## one H2O molecule on free-standing nanoporous monolayer h-BN (one six-atom ring removed, 6 rim atoms each terminated by one H)
transition-state theory on RPBE-D3(0) on r2SCAN+rVV10 geometries results
remark: not checked against measurements; rough, by a factor of ten or more; no tunnelling
base-10 logarithm of the membrane-crossing rate per opening in s⁻¹ from the gas phase at 1 bar and 25 °C: -6.1
base-10 logarithm of the membrane-crossing rate per opening in s⁻¹ from the gas phase at 1 bar and 400 °C: 0.2

## one HCl molecule on free-standing graphene with a ten-atom hole (two fused rings) whose 8 rim atoms each carry one H
transition-state theory on RPBE-D3(0) on r2SCAN+rVV10 geometries results
remark: not checked against measurements; rough, by a factor of ten or more; no tunnelling
base-10 logarithm of the membrane-crossing rate per opening in s⁻¹ from the gas phase at 1 bar and 25 °C: 6.8
base-10 logarithm of the membrane-crossing rate per opening in s⁻¹ from the gas phase at 1 bar and 400 °C: 6.3